DFT results

orthorhombic Hf2TiN in No. 71, (001) surface
functional: r2SCAN+rVV10
surface energy γ: 2.5 J/m²

monoclinic Ca2AgZn3 in No. 8, (20-1) surface
functional: r2SCAN
surface energy γ: 0.7 J/m²

FePd8 in I4/mmm, (110) surface
functional: r2SCAN
surface energy γ: 1.7 J/m²

monoclinic Sr2CdWO6, (10-2) surface
functional: r2SCAN+rVV10
surface energy γ: 1.3 J/m²